As2Pd4Sc [P42/mnm]
functional: r²SCAN
density of states within about 0.4 eV of the Fermi energy: 0.554 states/eV per atom